Computed values

We ran GGA-PBE on HfWZrC3 (space group P-3m1) (at 15 GPa) and found that its unit-cell parameter a is 3.190 angstrom, its lattice parameter c is 15.47 angstrom, its ρ_calc is 11.92 g/cc, its average nearest-neighbor distance ⟨dNN⟩ is 2.229 angstrom and its Zr-site bond length averaged over the 6 nearest neighbours is 2.291 angstrom.